First-principles data

| compound | system | method | remark | reaction Gibbs energy at 25 °C and 1 bar partial pressure of each gas [eV] | reaction Gibbs energy at 400 °C and 1 bar partial pressure of each gas [eV] | reaction Gibbs energy at 900 °C and 1 bar partial pressure of each gas [eV] |
|---|---|---|---|---|---|---|
| hydrogenated amorphous silicon carbonitride (SiCN:H) with 39% H (modelled as Si36N22C28H54) | reaction Si-C + CH3OH → Si-OCH3 + H-C of one molecule with one Si-C bond, at one 1.96 Å bond picked for a low transition state, with the attacked Si bonded to 1 N and 3 C, and the leaving C to 1 H and 3 Si at angles of 102°, 111° and 121° to the bond | r2SCAN+rVV10 | this method missed its lab check on reaction energies; the glass is a bond-switching model | -0.79 | -0.08 | 0.81 |
| amorphous Si28B6P4O75 (BPSG, 3 B : 2 P : 14 Si) | reaction Si-O + H2O → Si-OH + H-O of one molecule with one Si-O bond, at one 1.62 Å bond picked as typical, with the attacked Si bonded to 4 O, and the leaving O to 2 Si at an angle of 143° to the bond | r2SCAN+rVV10 | this method missed its lab check on reaction energies; the glass is a bond-switching model | 0.75 | 1.34 | 2.09 |
| amorphous organosilicate dielectric (SiCOH) averaging 0.67 methyl groups per silicon atom (simulated as Si27C18O45H54) | reaction Si-O + CH3OH → Si-OCH3 + H-O of one molecule with one Si-O bond, at one 1.62 Å bond picked as typical, with the attacked Si bonded to 4 O, and the leaving O to 2 Si at an angle of 139° to the bond | r2SCAN+rVV10 | this method missed its lab check on reaction energies; the glass is a bond-switching model | 0.61 | 1.28 | 2.11 |